Computed values

## Co2O(PO4) (C2/c)
a study of an altermagnet's splitting in HSE06 (with r2SCAN's k-mesh correction) results
remark: from a coarse k-mesh
mean altermagnetic splitting in HSE06: 0.078 eV

## MnRh2O5H (P-6m2)
r2SCAN+rVV10 results
formation energy: -1.27 eV/atom

## BaLaMnFeO6 (R3)
r2SCAN+U results
volume: 12.0 Å³/atom

## La2PtBiSb (P3m1)
r2SCAN+D4 results
density: 8.87 g/cm³
states at Fermi level: 0.008 per eV per atom

## AlF3 (P6_322)
DD-r2SCANH results
calculated band gap: 14.76 eV
measured: AlF3 (R-3c): band gap 11.0 eV (approximate value)

## Bi2SnTe5 (C2)
r2SCAN+rVV10 results
density: 7.16 g/cm³
energy above competing phases: 7 meV/atom
cohesive energy: 2.87 eV/atom

## LaCo9Si4 (I4/mcm), (100) surface
DFT-PBEsol results
work function: 3.83 eV

## Hg3Cd4Te6I2 (P3m1)
r2SCAN+rVV10 results
magnetic moment: 0.00 μB/atom

## Sc2RhIr11Sn2B2 (P4mm), (102) surface
DFT (r2SCAN) results
surface energy: 2.32 J/m2

## Fe2CoAl5 (P4/mmm)
DFT (r2SCAN) results
bulk modulus: 165 GPa

## InGaSe (P2_1/m)
r2SCAN+rVV10 results
magnetic moment: 0.00 μB/atom

## Ca2OSe (R-3m)
DFT (r2SCAN) results
formation energy: -2.55 eV/atom